Calculated properties

clean Si(001)-2×1, band of the Si-B stretch of BH2 bonded to Si (mixed with the motion of the slab's own bonds; one mode per cell) at the reacting site after the step BH3(g) → BH2* + H* (at the two atoms of one dimer (bare Si and bare Si)), 2.4 nm² cell by rev-vdW-DF2 (remark: not checked against measurements; the product may have lower forms) => IR intensity per cell with the field normal to the surface 0.8 km/mol
hydroxylated α-Al2O3(0001), with 15.3 bridging OH per nm², band of the Al-O stretch of OH bonded to two Al (one mode per cell) at the reacting site after the step O-H* + MoF6 → O-MoF5* + HF, 1.4 nm² cell by DFT (PBEsol) (remark: not checked against measurements; the product may have lower forms; less sure, as it couples to atoms that were held) => IR intensity per cell with the field normal to the surface 0.7 km/mol
a-HfO2 terminated by OH at an areal density of 6.7 nm⁻², band of the bend of OH bonded to two Hf (the 4th highest in wavenumber of 5 such; 2 modes per cell), 1.2 nm² cell by rev-vdW-DF2 (remark: not checked against measurements; one small patch, and a learned potential made the glass) => IR intensity per cell with the field normal to the surface 26 km/mol
hydroxylated (101) face of α-cristobalite SiO2 with 4.9 OH nm⁻² present as single silanols, band of the torsion of OH bonded to Si (2 modes per cell) at the reacting site before the step Hf-O-H* + SiCl4 → Hf-O-SiCl3* + HCl (earlier: HfCl4 binds at O-H and loses Cl as HCl, then H2O replaces the grafted group's Cl with OH, releasing HCl (three times)), 1.6 nm² cell by DFT (PBEsol) (remark: not checked against measurements; rough, from few k-points) => in-plane IR intensity per cell (x + y) 220 km/mol
Ge(100)-(2×1):H with one H bonded to each Ge of every dimer, band of the rock of CH3 bonded to Si (mixed with the antisymmetric Si-C stretch of CH3 bonded to Si; the 2nd highest in wavenumber of 3 such; 2 modes per cell) at the reacting site after the step Ge-H* + SiMe3(NMe2) → Ge-SiMe3* + HNMe2, 1.3 nm² cell by r2SCAN+rVV10 (remark: not checked against measurements; this method's intensities are noisy on Si and Ge, and weak ones by twofold or more; the product may have lower forms) => IR intensity per cell with the field normal to the surface 0.4 km/mol
GaN(0001) with a full mixed monolayer on the first-layer Ga atoms (75% OH, 25% H2O), band of the torsion of OH2 bonded to Ga (mixed with the bend of OH bonded to Ga; the highest in wavenumber of 3 such; one mode per cell), 1.0 nm² cell by DFT (PBEsol) (remark: not checked against measurements; the slab has an unscreened polarization field; rough, from few k-points) => in-plane IR intensity per cell (x + y) 140 km/mol
β-Si3N4(0001) with NH2 and NH coverages of 6.0 and 6.0 nm⁻², band of the N-H stretch of hydrogen-bonded NH2 bonded to two Si (the higher in wavenumber of 2 such; one mode per cell) at the reacting site after the step N-H* + MoF6 → N-MoF5* + HF, 1.5 nm² cell by r2SCAN+rVV10 (remark: not checked against measurements; the product may have lower forms) => IR intensity per cell with the field normal to the surface 140 km/mol
hydroxylated (-111) surface of monoclinic ZrO2 with 4.5 bridging OH groups per nm², band of the antisymmetric Mo-O stretch of O bonded to Mo and Zr (2 modes per cell) at the reacting site after the step O-H* + MoO2Cl2 → O-MoO2Cl* + HCl, 1.3 nm² cell by DFT (PBEsol) (remark: not checked against measurements; the product may have lower forms; rough, from few k-points) => in-plane IR intensity per cell (x + y) 1100 km/mol
bare Al(111), band of the Al-Cl stretch of Cl bonded to Al and Mo (mixed with the motion of the slab's own bonds; 3 modes per cell) at the reacting site after the step MoOCl4 → MoOCl3* + Cl*, 1.1 nm² cell by r2SCAN+rVV10 (remark: not checked against measurements; the product may have lower forms) => IR intensity per cell with the field normal to the surface 12 km/mol
AlN(10-10), with one NH2 on each top Al and one H on each top N, band of the antisymmetric C-H stretch of CH3 bonded to N (the lower in wavenumber of 2 such; one mode per cell) at the reacting site after the step N-H* + Hf(NEtMe)4 → N-Hf(NEtMe)3* + HNEtMe, 0.9 nm² cell by DFT (PBEsol) (remark: not checked against measurements; the product may have lower forms; rough, from few k-points) => in-plane IR intensity per cell (x + y) 43 km/mol
bare Co(0001), band of the in-plane vibration of H bonded to three Co (the higher in wavenumber of 2 such; one mode per cell) at the reacting site after the step EtSH → SEt* + H* (EtSH dissociates at a bond to H), 0.8 nm² cell by rev-vdW-DF2 (remark: not checked against measurements; the product may have lower forms) => IR intensity per cell with the field normal to the surface 0.1 km/mol
clean Si0.5Ge0.5(001)-2×1, band of the bend of SiH bonded to two Ge and Si (2 modes per cell) at the reacting site after the step GeH4(g) → GeH3* + H* (at the two atoms of one dimer (bare Si and bare Si)), 2.5 nm² cell by r2SCAN+rVV10 (remark: not checked against measurements; this method's intensities are noisy on Si and Ge, and weak ones by twofold or more; the product may have lower forms) => IR intensity per cell with the field normal to the surface 0.5 km/mol